Calculated properties

niobium nitride (Nb2N3) (space group P-3m1), (10-10) face, 10.4 Å thin film / PBEsol / surface energy per unit area 2.3 J/m^2
PtIrGeSi (space group Pmn21), (100) surface, 5.4 Å film / PET-OMAD-S (machine-learned potential) / surface energy per unit area 1.8 J/m^2
HFeSe2 (100) surface (space group Pnma), 17.9 Å thin film / PBE (remark: doubtful: it includes the strain energy of another functional's geometry) / surface energy per unit area 0.4 J/m^2
Cd2V2O7 (space group C2/m), (110) surface, 16.6 Å film / r²SCAN (remark: doubtful: it includes the strain energy of another functional's geometry) / surface energy per unit area 0.6 J/m^2
Cu (space group Fm-3m), (110) surface, 6.3 Å film / LDA (VWN) (remark: doubtful: it includes the strain energy of another functional's geometry) / surface energy per unit area 2.1 J/m^2 [experiment: Cu (Fm-3m): mean surface energy 1.7 J/m² (solid-vapor)]
B2 RuSi (110) surface, 12.5 Å thin film / PBE / surface energy per unit area 1.6 J/m^2
sodium iridium oxide (Na4IrO4) (space group I4/m), (001) face, 4.8 Å thin film / r²SCAN (remark: doubtful: it includes the strain energy of another functional's geometry) / surface energy per unit area 0.4 J/m^2
rutile GeO2 (100) surface, 4.4 Å thin film / PBEsol+D3(BJ) (remark: doubtful: it includes the strain energy of another functional's geometry) / surface energy per unit area 1.5 J/m^2
Co2GeSi (001) surface (space group P2_1), 13.5 Å thin film / MACE-MPA-0 (machine-learned potential) / surface energy per unit area 1.7 J/m^2
rutile-type ZrO2 (100) surface, 9.7 Å thin film / LDA (remark: doubtful: it includes the strain energy of another functional's geometry) / surface energy per unit area 1.4 J/m^2 [experiment: ZrO2 (amorphous): mean surface energy 0.7 J/m² (surface enthalpy, derived from calorimetric data)]
AuAg intermetallic (space group R-3m), (11-20) face, 5.7 Å thin film / PET-MAD-S 1.6 (machine-learned potential) / surface energy per unit area 1.1 J/m^2
R-Nb2O5 (100) surface, 6.4 Å thin film / RPBE (remark: doubtful: it includes the strain energy of another functional's geometry) / surface energy per unit area 0.4 J/m^2
CdGePAs (11-20) surface (space group R3m), 4.1 Å thin film / SevenNet-l3i5 (machine-learned potential) / surface energy per unit area 0.3 J/m^2
δ′-NbN (11-20) surface (space group P6_3/mmc), 8.9 Å thin film / r²SCAN / surface energy per unit area 2.8 J/m^2
KIn2Ga2 intermetallic (space group I4/mmm), (100) face, 11.5 Å thin film / r²SCAN (remark: doubtful: it includes the strain energy of another functional's geometry) / surface energy per unit area 0.5 J/m^2
fcc La (001) surface (space group Fm-3m), 10.3 Å thin film / PBEsol / surface energy per unit area 0.9 J/m^2